compound; space group; case; method; remark; result
hexagonal close-packed yttrium; -; 3 GPa; DFT (PBE); -; density of states within about 0.2 eV of the Fermi energy 1.930 states/eV per atom
hexagonal Ag3Li3Ga2; P-6m2; -; DFT (PBEsol); -; density of states within about 0.2 eV of the Fermi energy 0.344 states/eV per atom
hexagonal WTaS2Se2; P-6m2; -; DFT (LDA); -; density of states within about 0.2 eV of the Fermi energy 0.453 states/eV per atom
hexagonal CdCePd; P-62m; cell parameters taken from MgCePd; DFT (r2SCAN); doubtful: the run may have ended in a false, metastable or unconverged electronic or spin state; "density of states within about 0.2 eV of the Fermi energy 2.552 states/eV per atom; electron spin polarization in an energy window around EF 70.49 %; largest local magnetic moment (spin contribution) 0.745 μ_B"
trigonal IrCuAl; P3m1; 9 GPa; DFT (PBEsol); -; "density of states within about 0.2 eV of the Fermi energy 0.435 states/eV per atom; mean magnitude of the group velocity on the Fermi surface 5.728 10⁵ m/s"
VSiCSn; R3m; -; rev-vdW-DF2; -; "density of states within about 0.2 eV of the Fermi energy 0.927 states/eV per atom; electron spin polarization in an energy window around EF 8.97 %; largest local magnetic moment (spin contribution) 1.681 μ_B"
V2H; C222; -; revPBE; -; "density of states within about 0.2 eV of the Fermi energy 0.672 states/eV per atom; mean magnitude of the group velocity on the Fermi surface 3.384 10⁵ m/s"
monoclinic WMo2GeSi5; Cm; -3.6% [010] uniaxial strain; DFT (PBEsol); -; "density of states within about 0.2 eV of the Fermi energy 0.105 states/eV per atom; strain energy per atom 26.18 meV atom⁻¹; uniaxial stress σ (positive in tension) -17.50 GPa"